DFT results

W solute at the Σ5(210)[001] STGB in fcc Rh, Rh-site substitution, d = 1.2 Å from the GB plane, GB area per solute 0.81 nm² by r2SCAN meta-GGA (remark: this method missed its lab check) => energy change on moving the solute from a substitutional site in bulk Rh to the segregation site -0.03 eV